Calculated properties

formula & symmetry & system & functional & computed band gap [eV] \\
\hline
trigonal RbTlAg₂Te₂ (rubidium thallium silver telluride) & P3̄m1 & in the unit cell of RbKAg₂Te₂ & B3PW91 & 1.46 \\
rhombohedral SeS₂ & R3̄m & - & DFT-LDA & 0.49 \\